{"formula": "Sn2PtHf6", "sg": "P-62m", "xc": "r²SCAN", "elongation of the equilibrium morphology": 1, "flatness of the Wulff polyhedron": 1.05, "Wulff area fraction of the main facet family [%]": 44, "mean surface energy of the equilibrium morphology [J m-2]": 1.82, "formation energy of a 5-nanometer particle [eV per atom]": -0.262, "sphericity of the equilibrium crystal shape": 0.96}
{"formula": "Ag2HgSiTe2Se2", "sg": "C2", "xc": "HSE06+D3", "formation enthalpy [eV per atom]": -0.2}
{"formula": "Nb8MgO14", "sg": "Pbam", "xc": "r²SCAN", "formation enthalpy [eV per atom]": -2.6}
{"formula": "Ti3O5", "sg": "C2/m", "xc": "GGA-PBEsol", "modulus of rigidity [GPa]": 82, "Young's modulus E [GPa]": 214}
{"formula": "(11-20) Mo6AgS8 surface", "sg": "R-3", "xc": "r²SCAN", "r2SCAN molecular adsorption energy of CH4 [eV]": -0.26}
{"formula": "Nb8SrO14", "sg": "Pbam", "case": "zinc interstitial", "xc": "the study of a defect (r2SCAN, against HSE06's band edges)", "ΔHf of the defect at EF = E_VBM + Eg/2 in its most favorable growth limit [eV]": 1.24, "ΔEf of the interstitial (EF at mid-gap, μ of the pure element) [eV]": 1.24}
{"formula": "Na5H13C4P2O16", "sg": "C2/c", "xc": "r²SCAN", "remark": "with most of the surface rearranged", "elongation of the equilibrium morphology": 1.26, "flatness of the Wulff polyhedron": 1.39, "Wulff area fraction of the main facet family [%]": 54, "mean surface energy of the equilibrium morphology [J m-2]": 0.27, "formation energy of a 5-nanometer particle [eV per atom]": -1.406, "sphericity of the equilibrium crystal shape": 0.83}
{"formula": "(130) IrZr3N surface", "sg": "Cmcm", "xc": "BEEF-vdW, on RPBE's structures", "BEEF-vdW hydrogen adsorption energy E_ads [eV]": -0.98}
{"formula": "In7AlAs8", "sg": "F-43m", "xc": "HSE", "hole Fermi surface complexity factor (HSE06)": 1.9, "HSE06 hole effective mass along the lightest direction [m0]": 0.48, "HSE06-calculated hole mass mh along the highest-mass direction [m0]": 0.48, "smallest HSE06-calculated vertical energy distance from the hole band to the next band near the VB edge [eV]": 0.00, "assured HSE06 complexity factor for holes": 1.9, "assured hole density-of-states effective mass (HSE06) [m0]": 0.74}
{"formula": "weberite-type TaLa3O7", "case": "substitutional sodium impurity at the lanthanum site", "xc": "r2SCAN, against HSE06's band edges", "donor level below the CBM [eV]": 3.92, "acceptor ionization energy [eV]": 1.08, "depth of the deepest CTL from the closest band edge [eV]": 1.08}
{"formula": "Gd2PdAl3", "sg": "P63/mmc", "case": "neutral Pd vacancy, Pd-rich", "xc": "r²SCAN", "E_form [eV]": 3.3}
{"formula": "Ga8Pd16TaZr7", "sg": "Fm-3m", "xc": "r²SCAN", "calculated E_gap [eV]": 0.0}
{"formula": "(031) ScO surface", "sg": "Pmmn", "xc": "GGA-PBEsol", "surface energy per unit area [J m-2]": 0.9}
{"formula": "Co7Fe9", "sg": "Pm-3m", "xc": "r²SCAN", "crystallographic density Dx [g/cc]": 8.30, "signed distance to the hull of all other phases (positive above) [meV/atom]": -5, "crystal binding energy relative to isolated atoms [eV per atom]": 4.90, "density of states at the Fermi level [per eV per atom]": 0.21}
{"formula": "Rh2In3", "sg": "P-3m1", "xc": "r²SCAN", "crystallographic density Dx [g/cc]": 9.53, "signed distance to the hull of all other phases (positive above) [meV/atom]": 18, "crystal binding energy relative to isolated atoms [eV per atom]": 4.06, "density of states at the Fermi level [per eV per atom]": 0.64}
{"formula": "SnY2Sb", "sg": "Cmcm", "xc": "r2SCAN+rVV10", "formation enthalpy [eV per atom]": -1.1}
{"formula": "YNaTe2", "sg": "R-3m", "xc": "DD-RSH-CAM with spin-orbit coupling", "calculated DD-RSH-CAM minimum direct gap minus fundamental gap [eV]": 1.15}
{"formula": "CdNa2Ge2Se6", "sg": "Cc", "case": "zinc interstitial", "xc": "r2SCAN+rVV10", "remark": "with the framework broken", "binding energy for single-Zn insertion [eV]": -0.09}
{"formula": "Hf2GeSi3", "sg": "C2221", "xc": "r²SCAN", "formation enthalpy [eV per atom]": -0.5}
{"formula": "LiGeSbTe3", "sg": "Cm", "xc": "r2SCAN+rVV10", "crystallographic density Dx [g/cc]": 5.81, "crystal binding energy relative to isolated atoms [eV per atom]": 3.01}
{"formula": "FeLiGeO4", "sg": "Imma", "xc": "HSE", "V/N [A^3/atom]": 10}
{"formula": "Ca3Se2S", "sg": "Immm", "xc": "r²SCAN", "elongation of the equilibrium morphology": 1, "flatness of the Wulff polyhedron": 1.007, "Wulff area fraction of the main facet family [%]": 67, "mean surface energy of the equilibrium morphology [J m-2]": 0.46, "formation energy of a 5-nanometer particle [eV per atom]": -2.254, "sphericity of the equilibrium crystal shape": 0.81}
{"formula": "In3Se4", "sg": "R-3m", "xc": "r²SCAN", "crystallographic density Dx [g/cc]": 6.00, "signed distance to the hull of all other phases (positive above) [meV/atom]": 37, "crystal binding energy relative to isolated atoms [eV per atom]": 3.12, "density of states at the Fermi level [per eV per atom]": 0.14}
{"formula": "MoSc6O12", "sg": "R-3", "xc": "r²SCAN", "calculated E_gap [eV]": 2.8}
{"formula": "(111) Zn16Cu7Zr6 surface", "sg": "Fm-3m", "xc": "r²SCAN", "r2SCAN molecular adsorption energy of NH3 [eV]": -1.24}
{"formula": "GdSbTe3", "sg": "R3m", "xc": "r2SCAN+rVV10", "remark": "the magnetic order is undecided", "site magnetic moment (max.) [Bohr magnetons]": 7.04, "volume magnetization μ0M [T]": 0.00, "energetic preference for ferromagnetism over the lowest-lying alternative ordering [meV per magnetic atom]": -1}
{"formula": "Pb2PtZr6", "sg": "P-62m", "xc": "r²SCAN", "magnetic moment [μB/atom]": 0.0}
{"formula": "thortveitite-type Sc2Ge2O7", "sg": "C2/m", "xc": "r²SCAN", "formation enthalpy [eV per atom]": -2.8}
{"formula": "(110) alpha-InCuSe2 surface", "xc": "RPBE", "non-dissociative H2O adsorption energy with the RPBE functional [eV]": -0.45}
{"formula": "alpha-Sn3Co", "measured": "Sn3Co (phase not stated): Young's modulus = 98.5 GPa", "xc": "r2SCAN+rVV10", "modulus of rigidity [GPa]": 50, "Young's modulus E [GPa]": 120}
{"formula": "Zr5Ge3C", "sg": "P63/mcm", "xc": "r²SCAN", "crystallographic density Dx [g/cc]": 7.11, "signed distance to the hull of all other phases (positive above) [meV/atom]": -13, "crystal binding energy relative to isolated atoms [eV per atom]": 6.26, "density of states at the Fermi level [per eV per atom]": 0.58}
{"formula": "euclase (BeAlSiO5H)", "xc": "a search for hops corrected in HSE06 (with a learned potential, which alone relaxed some or all structures)", "lowest barrier to long-range interstitial Cu migration with the HSE06 hybrid functional [eV]": 0.483}